DFT results

At the r²SCAN+rVV10 level, rutile TiO2 with 1 Al for Ti and 1 interstitial H in 8 formula units (lowest arrangement found, (110) film clamped to the lattice of RuO2, space group P1) (remark: not checked against measurements) shows a calculated energy gap of 2.56 eV. At the HSE06 on r²SCAN+rVV10 geometries level, (Zn, Si)-codoped w-AlN with Zn on 25% and Si on 25% of cation sites (stress-free, one quasi-random Al24Zn12Si12N48 cell) (remark: this method missed its lab check) shows a calculated energy gap (counting any defect levels) of 3.64 eV. According to HSE06 on r²SCAN+rVV10 geometries, rock salt AlN with Mg on 4.17% of the cation sites and Zr on 4.17% of the cation sites (stress-free, one quasi-random Al44Mg2Zr2N48 cell) (remark: this method missed its lab check) has a calculated energy gap (counting any defect levels) of 3.88 eV. According to HSE06 on r²SCAN+rVV10 geometries, the 180° DW on (10-10) in wurtzite-type BeO (the zigzag inversion boundary IDB*, at +4% biaxial strain across the polar axis) (remark: not checked against measurements; small changes of the gap are unreliable) has a calculated energy gap (of a single domain, on the supercell's k-mesh) of 8.78 eV, a calculated energy gap (with the walls, on the supercell's k-mesh) of 8.70 eV, a VBM shift relative to a single domain of 0.05 eV and a conduction band edge relative to a single domain's of -0.04 eV. At the HSE06 on r²SCAN+rVV10 geometries level, Sc-substituted wurtzite AlN (25% cation-site substitution) ((0001) film at +1% biaxial strain, one quasi-random Al36Sc12N48 cell, lowest unconstrained path found for polarization reversal in 48 formula units) shows a calculated energy gap (at the transition state) of 4.04 eV. At the DD-PBE0 on r²SCAN+rVV10 geometries level, a (001) superlattice composed of the perovskites SrTiO3 and BaZrO3 (1 and 1 cation planes in turn, stress-free, space group Pc) (remark: not checked against measurements) shows a calculated energy gap of 4.47 eV. According to r²SCAN+rVV10, perovskite-type SrTiO3 in which barium replaces 1 of the strontium atoms in 4 formula units ((001) film at 0% biaxial strain, space group Pm) (remark: not checked against measurements; for one orientation of the dopants) has a calculated energy gap of 2.40 eV. According to DD-PBE0 on r²SCAN+rVV10 geometries, rutile TiO2 with 1 B for Ti and 1 interstitial H in 8 formula units (lowest arrangement found, stress-free, space group P1) (remark: not checked against measurements) has a calculated energy gap of 3.54 eV.